According to r²SCAN+rVV10, monoclinic C$_{12}$H$_{12}$N$_{2}$S$_{2}$ (No. 4) has a mean Bader basin volume (C) of 10.6 Å³, a mean Bader basin volume (H) of 6.3 Å³, a mean Bader basin volume (N) of 15.8 Å³ and a mean Bader basin volume (S) of 24.6 Å³.
At the r²SCAN+rVV10 level, orthorhombic KCaBr$_{3}$ (potassium calcium bromide) (No. 62) shows a mean Bader basin volume (K) of 21.9 Å³, a mean Bader basin volume (Ca) of 13.6 Å³ and a mean Bader basin volume (Br) of 42.2 Å³.
At the r²SCAN level, monoclinic AuZnGa$_{2}$ (No. 11) shows a mean Bader basin volume (Au) of 22.9 Å³, a mean Bader basin volume (Zn) of 14.7 Å³ and a mean Bader basin volume (Ga) of 15.9 Å³.
At the r²SCAN level, rock-salt scandium monosulfide shows a mean Bader basin volume (Sc) of 10.7 Å³ and a mean Bader basin volume (S) of 24.6 Å³.
At the r²SCAN+U level, orthorhombic CuCoMnO$_{4}$ (No. 20) shows a mean Bader basin volume (Cu) of 8.8 Å³, a mean Bader basin volume (Co) of 11.0 Å³, a mean Bader basin volume (Mn) of 6.7 Å³ and a mean Bader basin volume (O) of 11.4 Å³.
According to r²SCAN, rhombohedral Hf$_{2}$Ir$_{3}$In$_{2}$ (No. 166) has a mean Bader basin volume (Hf) of 12.8 Å³, a mean Bader basin volume (Ir) of 22.8 Å³ and a mean Bader basin volume (In) of 18.9 Å³.
At the r²SCAN level, tetragonal CaLaON (No. 123) shows a mean Bader basin volume (Ca) of 12.8 Å³, a mean Bader basin volume (La) of 19.2 Å³, a mean Bader basin volume (O) of 16.9 Å³ and a mean Bader basin volume (N) of 17.6 Å³.
According to r²SCAN, K2PtCl6-type potassium hexahydridosilicate has a mean Bader basin volume (K) of 19.9 Å³, a mean Bader basin volume (Si) of 4.4 Å³ and a mean Bader basin volume (H) of 12.0 Å³.
According to r²SCAN, hexagonal Ba$_{7}$SiO$_{4}$(BO$_{3}$)$_{3}$Br (No. 186) has a mean Bader basin volume (Ba) of 23.4 Å³, a mean Bader basin volume (Si) of 2.8 Å³, a mean Bader basin volume (B) of 1.7 Å³, a mean Bader basin volume (O) of 15.6 Å³ and a mean Bader basin volume (Br) of 35.1 Å³.
According to r²SCAN+rVV10, PbGdAgTe3 (P21/m) has a mean Bader basin volume (Ag) of 20.8 Å³, a mean Bader basin volume (Pb) of 27.0 Å³, a mean Bader basin volume (Gd) of 18.6 Å³ and a mean Bader basin volume (Te) of 39.9 Å³.
At the r²SCAN level, CuSbSe (Pnma) shows a mean Bader basin volume (Cu) of 16.1 Å³, a mean Bader basin volume (Sb) of 30.1 Å³ and a mean Bader basin volume (Se) of 28.3 Å³.
According to r²SCAN, orthorhombic Ti$_{3}$GaC (No. 59) has a mean Bader basin volume (Ti) of 11.5 Å³, a mean Bader basin volume (Ga) of 22.5 Å³ and a mean Bader basin volume (C) of 13.3 Å³.
At the r²SCAN level, rhombohedral Sr$_{4}$In$_{2}$Ga (No. 166) shows a mean Bader basin volume (Sr) of 24.8 Å³, a mean Bader basin volume (In) of 61.0 Å³ and a mean Bader basin volume (Ga) of 38.4 Å³.
At the r²SCAN+rVV10 level, monoclinic TlMgAuSe$_{2}$ (No. 13) shows a mean Bader basin volume (Tl) of 30.9 Å³, a mean Bader basin volume (Mg) of 6.4 Å³, a mean Bader basin volume (Au) of 28.1 Å³ and a mean Bader basin volume (Se) of 33.5 Å³.
At the r²SCAN+U level, monoclinic Cu$_{2}$PtO$_{5}$ (No. 15) shows a mean Bader basin volume (Cu) of 8.4 Å³, a mean Bader basin volume (Pt) of 11.8 Å³ and a mean Bader basin volume (O) of 11.0 Å³.
At the r²SCAN level, MgNi3 (R-3m) shows a mean Bader basin volume (Mg) of 5.7 Å³ and a mean Bader basin volume (Ni) of 14.9 Å³.